HISS run on In_Si point defect close to the interface of amorphous SiO2 on amorphous InGaZnO4, at a depth of 2.1 Å in amorphous SiO2 from interface 1, 4-fold coordinated by O (remark: one site in one model; includes a wider rearrangement of the stack; involves a charge at which the stack's own anions bond to each other; not converged with the cell's size; its depth differs with its charge; the same calculation in HSE06 missed its lab check) finished: effective correlation energy U_eff at charge state 0 = 0.14 eV
transition-state theory on rev-vdW-DF2//r2SCAN+rVV10 run on surface-fluorinated bixbyite In2O3(111) (F coverage: 3.4 atoms/nm²), ligand transfer F* + Al(CH3)3 → CH3* + AlF(CH3)2, which hands CH3 to a top In atom (originally bonded to 3 O and 3 F; already with 2 CH3 in place of as many F; already 2.7 Å from its original site), surface area of 1.78 nm² per cell (remark: r2SCAN+rVV10 missed its lab check on barriers; a higher saddle may lie on the way; the products lie above the transition state; the reagent may bind far more strongly at the surface's O) finished: log10(k/s⁻¹) from the adsorbed state at 150 °C = 5.3, log10(k/s⁻¹) from the adsorbed state at 250 °C = 6.8, log10(k/s⁻¹) from the adsorbed state at 350 °C = 7.8
HSE06 ΔSCF on r2SCAN+rVV10 geometries run on GaN(10-10) surface with every topmost Ga capped by one NH2 and every topmost N by one H, C atom (in CO; bonded to O, and to N and Ga of the surface) of reacted CO (turned into CH2NO (with NH2 from the slab, on Ga)), coverage 1.01 × 10¹⁴ cm⁻² (remark: its lab check passed, but had no case like this; other products may be lower; less sure, as electrons probably drifted into a level that the hole pulls down) finished: C 1s core ionization energy (relative to the vacuum level of the surface with no adsorbate, calibrated using one experimental peak) = 291.26 eV
PBE0-D3(BJ)/SMD//B3LYP-D4 with 12 explicit outer waters run on the aqueous equilibrium [Cu(H2O)6]²⁺ + C6H5O3⁻ ⇌ [Cu(C6H5O3)(H2O)4]⁺ + 2 H2O, ligand, in any protonation state: maltolate (remark: the same calculation in ωB97M-V/SMD missed its lab check; the method's mean absolute error on like measurements is 3.3 log units) finished: log10 of the association constant at 25 °C = 11.7
r2SCAN on HSE06 geometries run on 4H-silicon carbide, Ga-O pair (Ga(Si)–O(i)), 4H polytype, charge 0, spin 1/2, on the quasi-cubic site of Si, about Cs symmetry, nucleus: C with 1 O at 1.35 Å and 2 Si at 1.81 Å, with the most spin finished: integrated spin magnetization in the atom's Voronoi volume = 0.660 electrons
HSE06 hybrid DFT run on germanium (Ge), P-vacancy pair (PGe–VGe), at the measured lattice, charge -2, spin 1/2, about Cs symmetry, nucleus: Ge with 4 Ge at 2.46 to 2.53 Å, 2.53 Å from the atom with the most spin, mean of 2 alike (remark: probably depends on the cell's size; sensitive to the k-mesh; the isotropic part lacks core polarization) finished: smallest-magnitude principal value of the ⁷³Ge hyperfine tensor = -24.6 MHz, ⁷³Ge A-tensor principal component (second largest in magnitude) = -25.4 MHz, ⁷³Ge A-tensor eigenvalue of largest magnitude = -35.7 MHz
rev-vdW-DF2 run on unmodified rhodium (111), ordered monolayer of the alcohol C4H10O (R-OH → RO* + ½ H2, R = butyl), molecules packed at 4.6 per nm², 2 to a cell (remark: this kind of calculation missed its lab check; such changes were mostly too negative) finished: coating-induced work function change = -1.83 eV
LAK with a full core hole on r2SCAN geometries run on amorphous oxide of In and Zn in the atomic ratio 1:2, O atom (neighbours Zn at 2.02 Å (which has 4 O), In at 2.12 Å (5 O), Zn at 2.16 Å (5 O), In at 2.19 Å (4 O); 2.85 Å from the defect) at an O vacancy (charge 0; the missing O was bonded to 2 In and 1 Zn; nearest metals Zn at 1.6 Å, In at 1.7 Å, In at 1.8 Å, In at 3.3 Å and Zn at 3.6 Å), broadened by 1 eV, energy scale aligned to the experimental peak of ZnO (remark: such values missed their lab check; a learned potential made the glass) finished: leading-edge position of the O K-edge XAS at σ_abs = 0.25 Mb = 531.12 eV, O K-edge XAS intensity-weighted average energy (IWAE, 528–548 eV) = 538.36 eV, energy of the 1st of 5 peaks in the oxygen K-edge X-ray absorption spectrum = 532.2 eV, O K-edge absorption peak energy (2nd of 5 peaks) = 534.2 eV, energy of the 3rd of 5 absorption maxima at the oxygen K edge = 537.1 eV, 4th peak energy in O K-XANES (of 5 peaks) = 540.8 eV
LAK ΔSCF on r2SCAN geometries run on sandwich of non-crystalline HfO2 between tungsten (110) slabs enriched in oxygen by 6.2 atoms per nm², Hf atom (bonded to 6 O at 2.03 to 2.37 Å and 1 H at 2.17 Å; bonded to the added H; 3.0 Å into the amorphous HfO2 from the electrode's outer plane) at H on O's site (1.3 Å outside the electrode's outer plane) in a stack (remark: atoms' shifts narrowly missed their lab check; one small model of the interface; the stack has a lower, rebuilt form; a final state screened by an electron from the metal, up to 1 eV under the poorly screened one; the oxide's binding energies are probably too high) finished: Hf 4f binding energy relative to gas-phase HfF4 (solid referenced to the Fermi level, gas to the vacuum level) = -8.83 eV
HSE06 on r2SCAN+rVV10 geometries run on As-substituted 2H-MoS2 (P63/mmc, 1.56% of S replaced, N_As = 5.8×10²⁰ cm⁻³), bulk layered host at its undoped r2SCAN+rVV10 lattice constants, regularly spaced neutral dopants, without spin-orbit effects (remark: not checked against measurements) finished: ΔEV on doping (host-core aligned) = 0.117 eV, unfolded spectral weight of the valence band maximum = 97 %, As character at the top of the valence band = 1.7 %, ΔE_CBM (doped minus undoped, host cores aligned) = 0.015 eV, spectral weight PKm(k) of the conduction band edge state = 98 %, arsenic character of the conduction band edge = 0.2 %
PBEsol on HSE06 geometries run on zinc oxide (ZnO), S-S pair (SO–SO), charge +1, spin 1/2, about Cs symmetry, nucleus: Zn with 3 O at 1.94 to 1.95 Å and 1 S at 2.29 Å, 2.29 Å from the atom with the most spin, mean of 2 alike (remark: this charge is never the stable one; the isotropic part lacks core polarization) finished: a_iso(⁶⁷Zn) = -4.60 MHz, ⁶⁷Zn anisotropic hyperfine constant b (A∥ = a + 2b) = -0.83 MHz
r2SCAN meta-GGA run on aluminum nitride (AlN), C-Ti pair (CN–TiAl), charge 0, atom: C with 1 Ti at 1.90 Å and 3 Al at 1.94 Å, part of the defect finished: C Bader charge q (ground state) = -2.47 e
harmonic transition-state theory on optB88-vdW//rev-vdW-DF2 run on cyclo[CH(SiCl)CHCHCHCH]* → (Cp)* + SiCl* on the Sc/Si-terminated ScSi(010) surface (axes c < a < b) (remark: the same calculation in rev-vdW-DF2 missed its lab check on barriers; a bond is so stretched that an adsorbate may be little more than its pieces; the path may rise further; only an estimate, as no saddle converged) finished: log10 of the reverse rate coefficient in s⁻¹ per surface site at 300 °C, for unit coverages of the reacting species = -7.6
HSE06 on r2SCAN+rVV10 geometries run on monoclinic P21/c HfO2 with 6.25% cation-site Na doping and 4.69% of O sites vacant for charge compensation, no applied stress, one SQS realization with cell contents Hf30Na2O61 (remark: not checked against measurements) finished: highest occupied energy level vs. that of the polar Pca2_1 polymorph, aligned on the anions = 0.05 eV, conduction-band offset relative to the polar Pca21 phase (anion-aligned) = -0.28 eV
ωB97X-D3(BJ) run on the reactant complex of the gas-phase protolysis MoO2(acac)2 + N2H4 → MoO2(NH2NH)(acac) + Hacac, singlet; Hacac: acetylacetone (enol), acac: acetylacetonate finished: H–O distance (bond formed in the reaction) = 2.33 Å, Mayer bond order (MBO) of the H–O bond created during the reaction = 0.00
LAK on r2SCAN geometries run on amorphous oxide of In and Zn in the atomic ratio 1:1, O atom (bonded to 2 In and 2 Zn; 3.58 Å from the defect) at an O vacancy (charge +2; the missing O was bonded to 1 In and 3 Zn; nearest metals In at 1.9 Å, Zn at 2.2 Å, Zn at 2.6 Å, Zn at 3.0 Å and Zn at 3.3 Å) (remark: such values missed their lab check; a learned potential made the glass; includes a lasting rearrangement of the glass) finished: ¹⁷O quadrupole coupling constant (C_Q) = 2.84 MHz
PBEsol ΔSCF on HSE06 geometries run on pseudomorphic Al0.25Ga0.75As on GaAs(001), added Ga atom (bonded to 3 Ga at 2.37 to 2.38 Å and 1 Al at 2.39 Å; 5.0 Å into the Al0.25Ga0.75As from the interface) at Ga on As's site (charge -2; 5.0 Å into the Al0.25Ga0.75As from the interface) in a stack (remark: atoms' shifts narrowly missed their lab check; one small model of the interface; the alloy is an ordered stand-in; includes this model's interface dipole) finished: ΔEB(Ga 2p) with respect to the mean EB inside the GaAs without the defect = -2.15 eV, initial-state (IS) core-level shift ΔEIS of Ga 2p, with the mean binding energy inside the defect-free GaAs taken as zero = -1.64 eV, screening contribution to the Ga 2p core-level shift, referenced to the average inside the GaAs without the defect = -0.51 eV
PBE0-D3(BJ)/SMD//B3LYP-D4 with no outer waters and a literature proton hydration energy run on [WO2(H3SiO4)2(H2O)2] = [WO2(H3SiO4)2(OH)]⁻ + H2O + H⁺ in water, ligand, in any protonation state: silicate (remark: the same calculation in ωB97M-V/SMD missed its lab check; the method's mean absolute error on like measurements is 4.1 log units) finished: acid dissociation exponent at 25 °C = 2.7
r2SCAN+rVV10//rev-vdW-DF2 run on surface reaction Ir(acac)(CO)2* -> Ir(CO)2* + acac* on the (111) surface of Ir precovered with 3.7 NH per nm², 1.61 nm² cell, acac: acetylacetonate (remark: the same calculation in rev-vdW-DF2 missed its lab check on clean surfaces' barriers; the layer has a lower arrangement that the search missed; the barrier may be far too high, as the path may not begin at the reactant's lowest pose; the layer rearranges into a higher form than its reference, and a lower one may exist; the search may have missed a lower arrangement of the layer; DFT didn't follow the whole path) finished: forward barrier Ea,fwd, referenced to the adsorbed reactant = 1.49 eV, ETS relative to the gas-phase reactant = -1.70 eV, transition-state destabilisation relative to the clean surface, both energies referenced to the gas (positive = less stable) = 0.70 eV
r2SCAN meta-GGA run on wurtzite AlN with Y on 33.3% of the cation sites, (0001) film at -1% biaxial strain, one quasi-random Al32Y16N48 cell, uniform polarization reversal through the layered hexagonal structure finished: half of the polarisation reversal 2P_s along the c-axis = 111.6 μC cm⁻²
harmonic transition-state theory on optB88-vdW//rev-vdW-DF2 run on the reaction SiH3Cl* → SiH3* + Cl* on Si-terminated C54-TiSi2(111) precovered with 3.9 (Cp) per nm², 1.82 nm² cell (remark: the same calculation in rev-vdW-DF2 missed its lab check on clean surfaces' barriers; the layer has a lower arrangement that the search missed; the surface itself rearranges; DFT didn't follow the whole path) finished: log10(k1/s⁻¹), forward step, T = 200 °C = -0.5, log10(k1/s⁻¹), forward step, T = 300 °C = 1.5, log10(k1/s⁻¹), forward step, T = 400 °C = 2.9, log10 of the reactive sticking coefficient at 300 °C, neglecting site blocking by the layer = -9.8
r2SCAN+rVV10 run on x = 1.5 composition of a-SiOₓ modeled by Si44O66, one He atom, energetically preferred site in one glass model, centered 3.04 Å from the nearest atom of the unperturbed network, closest approach He–O at 3.04 Å, guest at rest (remark: the glass is a bond-switching model) finished: He Bader charge = -0.01 e, largest atomic displacement u_max (glass atoms only) = 0.01 Å, glass strain energy = 0.00 eV
r2SCAN meta-GGA run on Mo(110), with half a layer of O in threefold hollows (2×1), then modified (added Cl: 7.2 per nm²), recoil ejection of Cl from the surface, T = 0 K, cell area A = 1.12 nm², outward recoil ⊥ surface, outermost Cl bound to 3 substrate Mo atoms (remark: this method missed its lab check on differences between elements' cohesive energies) finished: neutral Cl removal energy at frozen geometry = 3.04 eV
TASK on r2SCAN geometries run on AlSb (F-43m) with Ge on 6.25% of the Al sites (1.1×10²¹ cm⁻³), periodic array of neutral dopants, at the undoped r2SCAN+rVV10 lattice, no spin-orbit coupling (remark: not checked against measurements) finished: calculated average energy above Ev of the dopant-induced gap band in the minority-spin channel = 1.65 eV, calculated E_bottom(in-gap impurity band, minority spin) − E_VBM = 1.25 eV, calculated upper edge of the minority-spin impurity band in the gap, measured from the valence band maximum = 1.77 eV, occupied fraction of the minority-spin impurity band in the gap = 7 %, fraction of the minority-spin in-gap impurity band localized on Ge = 22 %, in-gap IB weight on the NN atoms of Ge (minority spin, ↓) = 52 %
r2SCAN+rVV10 run on layered hexagonal Al0.75Sc0.25N alloyed with Ca and Zr (8.33% and 8.33% of the cation sublattice, respectively), flat layers imposed, no applied stress, one SQS realization with cell contents Al28Sc12Zr4Ca4N48 finished: Q_Bader(Al), mean = 2.50 e, Q_Bader(Zr), mean = 2.31 e, Q_Bader(Sc), mean = 1.89 e, Q_Bader(Ca), mean = 1.40 e, Q_Bader(N), mean = -2.24 e
LAK on r2SCAN geometries run on amorphous In-Ga-Zn-O (In:Ga:Zn = 2:3:1), Ga atom (bonded to 5 O at 1.89 to 1.98 Å), defect-free quenched configuration #8 (remark: such values missed their lab check; a learned potential made the glass) finished: C_Q(⁷¹Ga) = 21.9 MHz
G0W0@r2SCAN + r2SCAN relaxation energies run on ferroelectric lithium tantalate, interstitial Ag atom (Ag(i)) (remark: a lower state may be missing; less sure for a partly filled d or f shell; a charge may not be stable; the host's gap is unsure; the guest may have taken a host atom's site; not converged with the cell's size; not checked against measurements) finished: transition level ε(+2/+1) measured from the VBM = 1.66 eV
PBEsol on r2SCAN+rVV10 geometries run on anatase TiO2 with 1 Zn for Ti and 1 interstitial Zn in 16 formula units, lowest arrangement found, stress-free, space group Pmm2, the ideal anatase cell's axes a ≤ b (remark: not checked against measurements; functionals give different space groups) finished: average BEC of Zn along a = 2.34 e, mean Born effective charge Z*bb of Zn = 2.34 e, mean Z*cc(Zn) = 2.36 e, average BEC of Ti along a = 6.48 e, mean Born effective charge Z*bb of Ti = 6.28 e, mean Z*cc(Ti) = 5.61 e
PBE0-D3(BJ)//ωB97X-D3(BJ) run on gas-phase dissociative ionization e⁻ + Cu(acac)(py) → Cu(py)⁺ + acac + 2 e⁻, acac: acetylacetonato, py: pyridine (remark: not checked against measurements) finished: 0 K thermochemical threshold energy = 9.48 eV
ωB97X-D3(BJ) run on gaseous Nb(SiMe3)F4⁻, doublet, anion of: tetrafluoro(trimethylsilyl)niobium finished: θ_max(F–Nb–Si) = 108 °
r2SCAN+rVV10//rev-vdW-DF2 run on HCN* → CH* + N* step on NbSi2(10-12) with Si termination and 2.0 N per nm² preadsorbed, in-plane cell area 1.53 nm² (remark: the same calculation in rev-vdW-DF2 missed its lab check on clean surfaces' barriers; the surface itself rearranges; the search may have missed a lower arrangement of the layer) finished: forward barrier Ea,fwd, referenced to the adsorbed reactant = 0.97 eV, reverse activation energy relative to the separately adsorbed products = 1.90 eV, transition-state destabilisation relative to the clean surface, both energies referenced to the gas (positive = less stable) = 0.10 eV
r2SCAN+rVV10//rev-vdW-DF2 run on NH(a) → H(a) + N(a) dissociation step on the Al-terminated NiAl(100) facet (remark: not checked against measurements) finished: ΔE_rxn (species adsorbed separately) = -0.38 eV